Calculated properties

compound	symmetry	method	result
tetragonal NiPd5Zn4	No. 123	r²SCAN	nickel 3d occupation number per atom 8.8; Ni 3d-band center vs. E_F (occupied states) -1.73 eV; palladium 4d occupation number per atom 9.5; Pd 4d-band center vs. E_F (occupied states) -3.31 eV; zinc 3d occupation number per atom 10; Zn 3d-band center vs. E_F (occupied states) -7.48 eV
Ag6Ga3Al2	R-3m	r²SCAN	aluminum 3p occupation number per atom 2.4; Al 3p-band center vs. E_F (occupied states) -4.03 eV
orthorhombic Mg3Pd7P2	No. 65	r²SCAN	palladium 4d occupation number per atom 9.3; Pd 4d-band center vs. E_F (occupied states) -3.38 eV; phosphorus 3p occupation number per atom 3.7; P 3p-band center vs. E_F (occupied states) -4.80 eV
MgHfPd3	Cm	r²SCAN	hafnium 5d occupation number per atom 2.9; Hf 5d-band center vs. E_F (occupied states) -2.70 eV; palladium 4d occupation number per atom 9.4; Pd 4d-band center vs. E_F (occupied states) -3.21 eV
tetragonal Ti5SnSi2	No. 140	r²SCAN	silicon 3p occupation number per atom 3.1; Si 3p-band center vs. E_F (occupied states) -3.18 eV
tetragonal Ti2MoNi	No. 123	r²SCAN	titanium 3d occupation number per atom 2.9; Ti 3d-band center vs. E_F (occupied states) -1.86 eV; molybdenum 4d occupation number per atom 5.5; Mo 4d-band center vs. E_F (occupied states) -1.91 eV; nickel 3d occupation number per atom 8.8; Ni 3d-band center vs. E_F (occupied states) -2.30 eV
tetragonal Pt9CuGa2	No. 123	r²SCAN	platinum 5d occupation number per atom 8.9; Pt 5d-band center vs. E_F (occupied states) -3.46 eV; copper 3d occupation number per atom 9.7; Cu 3d-band center vs. E_F (occupied states) -2.21 eV; gallium 4s occupation number per atom 1.2; Ga 4s-band center vs. E_F (occupied states) -7.12 eV
C7H7NO4	Pna21	r2SCAN+rVV10	carbon 2p occupation number per atom 2.7; C 2p-band center vs. VBM (occupied states) -4.90 eV; hydrogen 1s occupation number per atom 0.7; H 1s-band center vs. VBM (occupied states) -5.69 eV; oxygen 2p occupation number per atom 4.4; O 2p-band center vs. VBM (occupied states) -4.09 eV